DFT results

Formula	Case	Method	Remark	Average O–Zr ICOHP of added O bonded to 2 Zr [eV]	Average covalent bond order ICOBI between O and Zr for newly added O bonded to 2 Zr
O/ZrN(100) with 4.8 O atoms nm⁻² adsorbed on the originally clean surface	0.84 nm² cell	r2SCAN+rVV10	a rebuilt layer, which a real surface needn't reach; from a provisional projection	-6.73	0.95